| compound | symmetry | system | theory | remark | ΔE_sub [eV] |
|---|---|---|---|---|---|
| CaRuPd2Ga4 | R-3m | Hf(Ca), 1 out of 4 | GGA-PBEsol | - | 0.79 |
| La5In2As | I4/mcm | Sb(As), 1 out of 4 | GGA-PBEsol | - | 0.00 |
| FePtPdCu | I-4m2 | Ag substituting for Pd, 1 in 8 | r²SCAN | - | 0.96 |
| Ta3W3Mo2 | Amm2 | Nb(Ta) (next to 2 Mo, 2 Ta and 4 W), 1 out of 12 | GGA-PBEsol | - | 0.05 |
| 15R-silicon carbide | R3m | vanadium dopant on a silicon site (site 5 of 5), 1 out of 35 | HSE | doubtful: it includes the strain energy of another functional's geometry | 1.84 |
| Cd2SnO4 | Pbam | Ge substituting for Sn, 1 in 4 | HSE | - | 0.21 |
| Pd7SnP2Te2 | I4/mmm | Sb(Te), 1 out of 4 | mBEEF | doubtful: it includes the strain energy of another functional's geometry | 0.11 |
| BaPo | Fm-3m | Cs substituting for Ba, 1 in 16 | r2SCAN+D3(BJ)-ATM | - | 2.92 |
| ScPtIn2 | Cmcm | Ga(In), 1 out of 16 | HSE | - | -0.26 |
| Zr2Ta2AlC3 | P3m1 | Ge(C) (site 4 of 6), 1 out of 24 | r2SCAN+SOC | - | 4.13 |
| Ge3Si2 | I-4m2 | Bi substituting for Si (site 1 of 2), 1 in 20 | HSE | doubtful: it includes the strain energy of another functional's geometry | 1.68 |
| Y4AsP2Se | P2/m | Te(Se), 1 out of 4 | r²SCAN | - | 1.27 |